First-principles data

Within r²SCAN+rVV10, rhombohedral Ge8Te7Se in #160 is found to have a modulus of rigidity (G) of 28 GPa and a Young's modulus of 66 GPa.

orthorhombic Ca2AlCrO5 in #46 was studied in DFT-r2SCAN, where its modulus of rigidity (G) equals 83 GPa and its Young's modulus equals 210 GPa.

BaLaF5 in P4/nmm was studied in DFT-r2SCAN, where its modulus of rigidity (G) equals 35 GPa and its Young's modulus equals 91 GPa.

hexagonal BaO in #194 was studied in r²SCAN+rVV10, where its modulus of rigidity (G) equals 13 GPa and its Young's modulus equals 37 GPa. Measurements on BaO (Fm-3m) find a shear modulus of 36.7 GPa.

Within DFT-r2SCAN, Mn2RuSi in F-43m is found to have a modulus of rigidity (G) of 58 GPa and a Young's modulus of 155 GPa.

orthorhombic Sr3P4 in #43 was studied in r²SCAN+rVV10, where its modulus of rigidity (G) equals 30 GPa and its Young's modulus equals 75 GPa.

tetragonal Mn2FeGa3 in #123 was studied in DFT-r2SCAN, where its modulus of rigidity (G) equals 64 GPa and its Young's modulus equals 161 GPa.

Within r²SCAN+rVV10, monoclinic Pb3TiO5 in #4 is found to have a modulus of rigidity (G) of 24 GPa and a Young's modulus of 58 GPa.

Within DFT-r2SCAN, Mn6C in Cmcm is found to have a modulus of rigidity (G) of 71 GPa and a Young's modulus of 164 GPa.

Within DFT-r2SCAN, trigonal Li2CdO2 in #164 is found to have a modulus of rigidity (G) of 56 GPa and a Young's modulus of 143 GPa.

Within DFT-r2SCAN, trigonal HfNb2C3 in #164 is found to have a modulus of rigidity (G) of 212 GPa and a Young's modulus of 511 GPa.

Within DFT-r2SCAN, Mn3CoSi4 in R3 is found to have a modulus of rigidity (G) of 107 GPa and a Young's modulus of 269 GPa.

tetragonal MgZnSi2P4 in #82 was studied in DFT-r2SCAN, where its modulus of rigidity (G) equals 47 GPa and its Young's modulus equals 119 GPa.

Within DFT-r2SCAN, double perovskite Ba2MgTeO6 is found to have a modulus of rigidity (G) of 80 GPa and a Young's modulus of 198 GPa.

tetragonal KZnAsO4 in #82 was studied in DFT-r2SCAN, where its modulus of rigidity (G) equals 11 GPa and its Young's modulus equals 30 GPa.

Within DFT-r2SCAN, cubic HgAl2S4 in #227 is found to have a modulus of rigidity (G) of 35 GPa and a Young's modulus of 93 GPa.